CpH adsorbed on bare NiSi(010), in the setting Pnma, whose b is the shortest axis, molecularly adsorbed at 0.89 per nm²
functional: vdW-DF2
remark: the thin slab distorts; the surface is metastable, as it has a lower form
shortest bond length between an C atom of the adsorbate and an Si atom of the surface: 1.96 Å

gas-phase abstraction Rh(cod)Cp + H → Rh(cyclo[CH2CH2CHCHCH2CHCHCH])Cp + H2, cod: 1,5-cyclooctadiene
functional: ωB97M-V//ωB97X-D3(BJ)
remark: this method missed its lab check on activation energies
enthalpy barrier at 298 K with respect to the free reactants on the doublet potential energy surface: 14.8 kJ/mol

a-InGaZnO (In:Ga:Zn = 2:2:1), O atom (bonded to 1 In and 2 Ga at 1.85 to 2.15 Å), undefected host, quenched structure no. 6
functional: LAK on r2SCAN geometries
remark: such values missed their lab check; a learned potential made the glass
nuclear quadrupole coupling constant C_Q of ¹⁷O: 4.64 MHz

clean (110) surface of tungsten, reaction HfCl4 → HfCl3* + Cl* at a full inhibitor layer of benzaldehyde (bound by benzaldehyde → C7H5O* + ½ H2; 2.0 per nm²), less one molecule per cell,, slab cell with a surface area of 1.48 nm²
functional: rev-vdW-DF2//r2SCAN+rVV10
remark: not checked against measurements
TS energy relative to separated reactants: -2.54 eV
ETS − EIS, with the adsorbed state as initial state (IS): 0.09 eV
change in transition-state energy on inhibition, inhibited minus uninhibited, most favourable site on each surface: 0.08 eV
adsorbed-product state energy with respect to the isolated reactants: -2.65 eV

SiO2 (amorphous, dried, strained and exposed Si, free OH: 1.4/nm²), C atom (in C2H5; bonded to 2 H and C, and to Si of the surface) of reacted AlEt3 (split into C4H10Al (on O) and C2H5 (on Si)), surface coverage 0.69 nm⁻²
functional: r2SCAN on r2SCAN+rVV10 geometries
remark: one small patch, and a learned potential made the glass; the surface is metastable, as it has a lower form; other products may be lower
net Bader charge of the carbon atom in the ground state: -0.69 e
Bader charge on C in the core-hole state, including the charge of the hole: -1.38 e
screening electrons gained by the adsorbate with the core hole (Bader count, which overstates charge transfer): 0.21

HfO2 (Pca21), interstitial H, in the lowest form on its migration path
functional: GGA-PBEsol
remark: not checked against measurements
algebraically smallest eigenvalue of Pij, the elastic dipole tensor, in the -1 charge state with EF at the valence-band edge (positive if the crystal expands): -0.7 eV
elastic dipole tensor, middle principal component, q = -1, EF at VBM, positive if the defect expands the lattice: 6.4 eV
largest elastic dipole eigenvalue at charge -1, Fermi energy at the valence-band maximum (positive if the lattice expands): 8.9 eV

the aqueous equilibrium [Fe(H2O)6]³⁺ + CHN4⁻ ⇌ [Fe(CH2N4)(OH)(H2O)4]²⁺ + H2O, ligand, in any protonation state: tetrazolate
functional: r2SCAN-D4/SMD//B3LYP-D4 with 12 explicit outer waters
remark: the same calculation in ωB97M-V/SMD missed its lab check; the method's mean absolute error on like measurements is 1.9 log units
log10 of the complex formation constant at 25 °C: 2.9

a-InGaZnO4 at a low density of 5.24 g/cm³, O atom (bonded to 2 In and 1 Zn at 1.86 to 2.06 Å), undefected host, quenched structure no. 1
functional: LAK on r2SCAN geometries
remark: such values missed their lab check; a learned potential made the glass
nuclear quadrupole coupling constant C_Q of ¹⁷O: 2.75 MHz

CH3N/HfN(100) with mixed Hf/N termination
functional: r2SCAN+rVV10//rev-vdW-DF2
remark: the same calculation in rev-vdW-DF2 missed its lab check; the program warned about an electronic state
reaction energy to form it from the gases CH4, NH3 and H2: 0.57 eV

the reaction Mo(CH2CCH2)Cp(CO)2* → MoCp(CO)2* + CH2CCH2* on Mo(321)
functional: optB88-vdW//rev-vdW-DF2
remark: this method puts whole depositions too far uphill
energy of reaction with all species adsorbed separately: -0.64 eV

alpha-Al2O3 (R-3c), vacancy on O's site, neutral, averaged over directions
functional: r2SCAN + T-matrix and Boltzmann transport
remark: this method missed its lab check; a lower structure may have been missed; this charge state may not be the stable one
lattice thermal conductivity (LTC) with 1 × 10^17 defects/cm^3 at T = 300 K: 39.5 W/(m·K)
phononic thermal conductivity at 300 K with 1 × 10¹⁸ defects per cubic centimeter: 39.5 W/(m·K)
lattice thermal conductivity κl (300 K, 1e19 defects/cm³): 39.0 W/(m·K)
lattice contribution to the thermal conductivity at 300 K with 1 × 10²⁰ defects per cm³: 35.4 W/(m·K)
κ_lat(300 K) at a defect concentration of 1×10²¹ cm⁻³: 23.4 W/(m·K)

Si (Fd-3m), ordered alloy formed by replacing 1 out of every 16 Si atoms with Zn, Si15Zn (F-43m), uncharged cell, pure shear stress on (111) along [11-2], other stresses zero
functional: r²SCAN
volumetric strain at a shear strain of 21%: -1.4 %
volumetric strain at a shear strain of 24.5%: -2.1 %
volumetric strain at a shear strain of 28%: -2.8 %
volumetric strain at a shear strain of 31.5%: -3.6 %
volumetric strain at a shear strain of 35%: -4.5 %
volumetric strain at a shear strain of 38.5%: -5.5 %

gaseous Nb(OH)2⁺, triplet, cation of: dihydroxoniobium
functional: r2SCAN-D4//ωB97X-D3(BJ)
remark: the singlet is spin-contaminated, so the true gap is probably about twice this
singlet–triplet splitting ΔEST (singlet minus triplet, no ZPE): 0.07 eV

reaction ReI3(g) → ReI2(g) + I(g)
functional: B2GP-PLYP-D3(BJ)//ωB97X-D3(BJ)
remark: not checked against measurements
BDE at 0 K: 2.37 eV

reaction BOBr(g) → BBr(g) + O(g)
functional: B2GP-PLYP-D3(BJ)//ωB97X-D3(BJ)
remark: not checked against measurements
BDE at 0 K: 8.39 eV

gaseous OsO3F2, name: difluorotrioxoosmium
functional: ωB97M-V//ωB97X-D3(BJ)
remark: spin-contaminated
ΔE_relax (cation, neutral geometry → cation geometry): -1.01 eV

the gas-phase reaction Al(CH2CHCH2)Cl2 → AlCl2 + CH2CHCH2
functional: rev-vdW-DF2//PBE0-D3(BJ)
remark: not checked against measurements
reaction enthalpy ΔrH at T = 298 K: 251.2 kJ/mol

bulk solid AlF3 (R-3c), etch reaction AlF3(s) + 2 C2H6(g) → AlF(C2H5)2(g) + 2 HF(g)
functional: RPBE//r2SCAN+rVV10
remark: only r2SCAN+rVV10 has a lab check's verdict
net reaction energy per atom removed: 5.61 eV

reaction Ru(dmpd)2* → Ru(dmpd)* + dmpd* on Ru(0001), dmpd: 2,4-dimethylpentadienyl
functional: rev-vdW-DF2
remark: this method missed its lab check; the saddle is mainly another motion than the bond's breaking; further bonds break past the saddle
activation barrier relative to the adsorbed reactant: 0.89 eV
apparent activation energy relative to the gas-phase reactant: -0.22 eV

initially bare Ni(100), after adsorbing 12.5 N per nm², reaction N(g) → N(surface), 0.96 nm² cell
functional: rev-vdW-DF2//r2SCAN+rVV10
remark: r2SCAN+rVV10 missed its lab check; a lower structure may exist; a rebuilt layer, which a real surface needn't reach; its electronic state is in doubt; the slab may be too thin
average reaction energy from zero to this coverage: -5.67 eV

perovskite CaZrO3, (111) film at -2% biaxial strain, space group P21/c
functional: r2SCAN+rVV10
remark: not checked against measurements
strain energy referenced to the fully relaxed, stress-free cell: 37.1 meV per formula unit
average in-plane stress (tensile positive): -4.8 GPa

wurtzite-structure ZnO with 41.7% of its cation sites occupied by Mg, zero stress, one Zn28Mg20O48 special quasirandom structure (SQS)
functional: GGA-PBEsol
remark: not checked against measurements
squared thickness-mode coupling factor k_t²: 12.7 %

adsorbed ruthenium cluster of 3 atoms on single-layer WSe2, most stable cluster geometry obtained, surface reaction not included
functional: rev-vdW-DF2
remark: the same calculation in r2SCAN+rVV10 missed its lab check; rests on an intact structure that is metastable against reacting with the surface
dissociation energy for loss of one atom as an isolated adatom: 2.40 eV

Ta(NH2)Br4* + H* → Ta(NH2)Br3* + HBr* on the N-terminated ε-TaN(10-11) surface
functional: harmonic transition-state theory on rev-vdW-DF2
remark: this method missed its lab check on barriers; a reactant or product has no intact minimum
log10 of the reverse rate coefficient in s⁻¹ per surface site at 300 °C, for unit coverages of the reacting species: -3.2

amorphous In-Zn oxide (In:Zn = 1:1), In atom (bonded to 5 O; 2.65 Å from the defect) at interstitial H (charge -1; as a hydroxyl; nearest metals In at 2.6 Å, In at 2.7 Å, In at 2.7 Å, Zn at 2.9 Å and Zn at 3.1 Å)
functional: r²SCAN
remark: not checked against measurements; a learned potential made the glass; metals trap two of the electrons, and in HSE06 such forms are almost never as stable as charge +1; includes a lasting rearrangement of the glass; without the cell's charged background, about 0.2 eV higher per unit of positive charge; with the core hole its sign may differ
initial-state ΔBE(In 1s) vs. the In mean in the defect-free film: 0.31 eV
ΔEB(In 1s, initial state) with respect to the same site in the defect-free cell: -0.01 eV

cuprite Cu2O, H(i)-Na(Cu) pair, charge 0, C1 but nearly Cs symmetry, local vibrational mode: the 2nd highest of 3
functional: r²SCAN
kinetic energy distribution (KED) fraction for the H atom in the defect: 0.95
angle between ⟨110⟩ and the displacement of the defect H atom: 17 degrees

alpha-Ge, Ni(Ge) center, spin-polarized, total moment 1 μB at charge state -1 and 2 μB at charge state -2
functional: HISS
remark: the spin is unsure; such barriers missed their lab check, and real ones can be far lower
electron capture barrier Eb (classical, CCD, initial charge state q = -1): 1.23 eV
Marcus-theory energy barrier to electron capture, initial charge -1: 0.97 eV
hole capture barrier from Marcus theory (initial charge state -2): 0.29 eV

the gas-phase dissociative electron attachment e⁻ + Ge(OH)(dmap) → Ge(OH)⁻ + dmap, dmap: 1-dimethylamino-2-propoxo
functional: ωB97M-V//ωB97X-D3(BJ)
remark: not checked against measurements
thermodynamic threshold (T = 0 K): 3.91 eV

the reaction AlH2(Me-amd)* → AlH(Me-amd)* + H* on Al/Ni-terminated NiAl(110), Me-amd: N,N'-dimethylacetamidinate
functional: RPBE//rev-vdW-DF2
remark: this method puts whole depositions too far uphill
energy of reaction with all species adsorbed separately: -0.15 eV

Cl on O's site in a stack of amorphous HfO2 between TiN(001) electrodes with 5.2 more O per nm², in amorphous HfO2, 9.6 Å from the outermost electrode layer at interface 1, site with 4 Hf nearest neighbours, areal density 8.6×10¹³ cm⁻²
functional: LAK
remark: one site in one model
equilibrium defect charge state at the electrode's Fermi level: 1 e
defect-induced gain in Bader electrons of the electrode: 0.34
charge state of the Cl atom by Bader charge partitioning: -0.72 e

gas-phase dissociative electron attachment e⁻ + LaCl3(NCMe) → LaCl2(NCMe)⁻ + Cl, NCMe: acetonitrile
functional: PBE0-D3(BJ)//ωB97X-D3(BJ)
remark: not checked against measurements
thermodynamic threshold (T = 0 K): 3.10 eV

a-InGaZnO (In:Ga:Zn = 1:3:6), O atom (neighbours Ga at 1.87 Å (which has 3 O), Ga at 1.96 Å (5 O), Zn at 2.19 Å (4 O), In at 2.32 Å (6 O); 4.8 Å from the defect) at an O vacancy holding one H (charge 0; as H on metal; the missing O was bonded to 1 Ga and 3 Zn; nearest metals Ga at 1.8 Å, Zn at 1.9 Å, Zn at 2.2 Å, Zn at 2.7 Å and Zn at 3.3 Å)
functional: HSE06 on r2SCAN geometries
remark: a learned potential made the glass; this form is never the stable one in HSE06
s-orbital spin population in the atom's PAW sphere: 0.005 electrons
atomic p spin population (PAW sphere): 0.049 electrons